- Pt2ZnGa2 (P-3m1, trigonal): DFT (LDA) near-Fermi-level density of states (DOS, window half-width ≈ 0.2 eV) 0.294 states/eV per atom
- Fe5Ga (C2/m, monoclinic), +1.6% uniaxial strain along [010]: DFT (r2SCAN) near-Fermi-level density of states (DOS, window half-width ≈ 0.2 eV) 0.493 states/eV per atom, spin polarization near the Fermi level -23.57 %, largest single-site spin moment (m_max) 2.739 μ_B, strain energy per atom 2.353 meV per atom, longitudinal stress in uniaxial tension (+) or compression (−) 3.820 GPa
- Al2RuGa3 (R-3m), on the lattice of Mg2RuGa3: WC near-Fermi-level density of states (DOS, window half-width ≈ 0.2 eV) 0.556 states/eV per atom
- Sn2GeSi2 (R-3m, rhombohedral), -0.8% biaxial strain in the (0001) plane: r²SCAN+SOC near-Fermi-level density of states (DOS, window half-width ≈ 0.2 eV) 0.110 states/eV per atom, strain energy per atom 1.470 meV per atom, avg. in-plane stress (+ = tension) -1.077 GPa